Calculated properties

DFT (LDA) run on monoclinic MoGeO2 in C2/m (remark: without LO-TO splitting) finished: ω_max(Γ) = 622 1/cm
vdW-DF3-opt1 run on monoclinic ordered Ba0.5Sr0.5Ge2As2 in P2/m finished: cell volume per atom = 24.5 Å3/atom
r2SCAN+D3(BJ) run on rhombohedral Na2PtI6 in R-3, uniaxial strain ∥ [11-20]: +1.5% finished: c-axis lattice parameter = 18.94 Å, density = 5.270 g/cm^3, mean nearest-neighbour (NN) spacing = 2.804 Å, distance from sodium to the closest atom in its first coordination shell = 3.162 Å, longest center-to-vertex distance in the Na coordination polyhedron = 3.220 Å, mean ε_trans = -0.465 %
PET-MAD-S 1.6 (machine-learned potential) run on tetragonal LaScRu in P4/nmm (remark: doubtful: it relaxed to a cell whose proportions differ from the given one's by over 8%) finished: cell volume per atom = 23.3 Å3/atom
PET-MAD-S 1.6 (machine-learned potential) run on orthorhombic SrZn2GaGe in Imm2 finished: K0 = 56 GPa
DFT-HSE06 run on tetragonal ordered In0.5Al0.25Ga0.25Se in I-42m finished: cell volume per atom = 26.2 Å3/atom
mBEEF run on tetragonal BaPt2Cu4 in I4/mmm finished: E_f = -0.20 eV per atom
DFT-PBEsol run on trigonal Be3Hg5S6Se2 in P3m1 finished: E_f = -0.37 eV per atom
DFT (LDA) run on trigonal Sn2GeSTe2 in P3m1 finished: cell volume per atom = 26.7 Å3/atom
DFT-r2SCAN run on orthorhombic Pb7HgTe8 in Pmmm (remark: doubtful: the gap is so narrow that the bands may be inverted) finished: directionally averaged hole effective mass (harmonic mean) = 0.113 m_e
DFT-r2SCAN run on HfZrO4 in I-4m2, -1.5% biaxial strain in the (001) plane finished: cell length a = 3.936 Å, c-axis lattice parameter = 10.80 Å, density = 6.622 g/cm^3, mean nearest-neighbour (NN) spacing = 2.043 Å, distance from oxygen to the closest atom in its first coordination shell = 2.037 Å, longest center-to-vertex distance in the O coordination polyhedron = 2.177 Å
DFT-PBEsol run on Cr2Ir in Cmcm, +3.38% shear strain between [100] and [010] (remark: without LO-TO splitting) finished: ω_max(Γ) = 280 1/cm